{"formula": "cubic spinel germanium(IV) nitride", "xc": "PBEsol", "remark": "doubtful: it includes the strain energy of another functional's geometry", "formation energy [eV per atom]": -0.13, "measured": "Ge3N4 (phase not stated): formation enthalpy -15.1 kcal/mol (298 K)"}
{"formula": "orthorhombic Fe3Ba2LiO6", "sg": "#69", "xc": "PBE+U", "atomic volume [Å³/atom]": 15.0}